First-principles data

## ordered Ge0.25Si0.75O2 (P3), pressure: 3 GPa
r2SCAN+D3(BJ) results
hole eff. mass (directional harmonic avg.): 1.867 mₑ

## rock salt GaAs
PBE results
longitudinal sound velocity vl (polycrystalline): 4.054 km/s
transverse elastic wave velocity in the polycrystal: 1.890 km/s
elastic-constant Debye temperature TD: 234.9 K
experiment: GaAs (F-43m): longitudinal speed of sound 5.15 km/s (acoustic velocity for backward Brillouin scattering), transverse speed of sound 3.35 km/s (300 K); GaAs (cubic, F-43m): Debye temperature 344 K

## Co4WLi3O8 (C2/m)
PBE+U results
cell volume per atom: 9.8 A^3/atom

## Ti2ZrN3 (P-3m1), fixed ZrV2N3 cell
PBEsol results
mean nearest-neighbour (NN) spacing: 2.100 Å
average of the 6 shortest interatomic distances from the Ti site: 2.083 Å

## ordered Mg0.5Cd0.5S0.5Se0.5 (P3m1), (10-10) plane strained biaxially by -2.4%
HSE06@PBE results
computed band gap: 2.21 eV

## Mg2ZnO3 (P-3m1), -2.4% uniaxial strain along [0001]
PBE results
average strain perpendicular to the loading direction: 0.515 %

## TiSiO4 (Cmmm), +1.6% biaxial strain in the (010) plane
PBE results
longest O–X distance (X = first-shell neighbor): 2.018 Å
lattice strain Δd/d0 of the (010) planes: -0.274 %

## ordered W0.75Mo0.25Te2 (Pm)
PBEsol results
density of states within about 0.4 eV of the Fermi energy: 0.312 states/eV per atom

## AlB2P2As (P3m1)
PBE results
computed minimum vertical band gap: 1.391 eV

## GaIn3N3As (Pm)
LDA results
cell volume per atom: 16.7 A^3/atom

## ordered CuCl0.5Br0.5 (P3m1)
r²SCAN results
electron effective mass: 0.23 mₑ

## CaMnSO2 (P4/mmm)
WC results
total magnetic moment per atom: 0.00 μ_B/atom

## Si2GeC (Cm), uniaxial strain ∥ [010]: -1%
PBEsol results
cell volume per atom: 15.0 A^3/atom

## InAg (C2/m)
r²SCAN results
remark: without LO-TO splitting
top zone-centre optical mode: 155 cm^-1

## Ga3Y (Pm-3m), pressure: 10 GPa
r2SCAN+SOC results
cell volume per atom: 17.2 A^3/atom

## rutile MgF2 (P42/mnm), -1.6% biaxial strain in the (001) plane
PBE results
εs: 5.4
experiment: unstrained MgF2 (P42/mnm): static permittivity 5 (bulk value)

## TiSSe, free-standing 2D crystal, fixed MoSSe cell
HSE06 results
remark: doubtful: this k-mesh is coarse for a metal
E_vac − E_CBM: 5.49 eV

## TlNiO3 (R3c)
LDA results
density of states within about 0.4 eV of the Fermi energy: 0.446 states/eV per atom
highest spin magnetic moment among all atomic sites: 0.000 Bohr magnetons

## CoSb2Te4, free-standing 2D crystal, in-plane εxx = εyy = -0.75%
PBE results
mean nearest-neighbour (NN) spacing: 2.840 Å
out-of-plane distance between the outermost atoms: 10.54 Å
shortest Sb nearest-neighbour distance: 2.960 Å
longest Sb–X distance (X = first-shell neighbor): 3.230 Å

## ordered W0.75Mo0.25O3 (Pmm2), +1.6% biaxial (001) strain at constant perpendicular cell length
PBEsol results
lowest zone-center optical phonon frequency (negative if imaginary): -284.0 cm^-1

## CsCl-type MnHg
PBEsol results
theoretical density: 12.53 g/cm^3
mean nearest-neighbour (NN) spacing: 2.802 Å
unit-cell parameter a: 3.236 Å
average of the 12 shortest interatomic distances from the Hg site: 2.947 Å
experiment: a = 3.316 Å (CsCl type)

## Pb2SiN4 (I-42d)
PBEsol results
cell volume per atom: 13.9 A^3/atom

## Fe2CoPd (P4/mmm), on the lattice of Fe2CoNi
PBEsol results
mean nearest-neighbour (NN) spacing: 2.395 Å
average of the 14 shortest interatomic distances from the Pd site: 2.633 Å

## SiO2 (C2/c), -1.6% biaxial strain in the (010) plane
AM05 results
electron effective mass: 0.56 mₑ
experiment: SiO2 (amorphous): electron mass 0.5 m_e (film, tunnelling effective mass, thermally grown thin oxide, Fowler-Nordheim tunnelling)

## ordered RuSi0.25Ge0.75 (R3)
PBEsol results
elastic stiffness coefficient c44: 78.11 GPa
Poisson's ratio νH in the Hill approximation: 0.303
longitudinal sound velocity vl (polycrystalline): 5.777 km/s
transverse elastic wave velocity in the polycrystal: 3.073 km/s
elastic-constant Debye temperature TD: 426.3 K

## PtPd2Cs2S4 (Fmmm)
r²SCAN results
remark: doubtful
electron effective mass: 1.43 mₑ

## In6AlGaSe8 (Amm2), on the lattice of In6AlGaTe8
r²SCAN results
remark: doubtful
electron effective mass: 0.46 mₑ

## Ni4Pt2RuMn (Pmm2)
PET-OMat-S (machine-learned potential) results
G_Hill: 84.17 GPa
Young's modulus (Voigt–Reuss–Hill average): 218.0 GPa
Poisson's ratio νH in the Hill approximation: 0.295
longitudinal sound velocity vl (polycrystalline): 4.788 km/s
transverse elastic wave velocity in the polycrystal: 2.581 km/s
elastic-constant Debye temperature TD: 366.4 K

## Sn3C (P3m1)
PBEsol results
cell volume per atom: 22.9 A^3/atom

## TaTiS4 (P-3m1)
LDA (VWN) results
density of states within about 0.2 eV of the Fermi energy: 0.381 states/eV per atom

## ZnHf3 (Pmm2)
PBEsol results
density of states within about 0.2 eV of the Fermi energy: 0.879 states/eV per atom
mean Fermi speed: 2.176 10⁵ m/s
G_Hill: 39.92 GPa
Young's modulus (Voigt–Reuss–Hill average): 106.5 GPa
Poisson's ratio νH in the Hill approximation: 0.334
longitudinal sound velocity vl (polycrystalline): 3.550 km/s

## BaH2 (Pnma)
PBEsol results
incompressibility: 32 GPa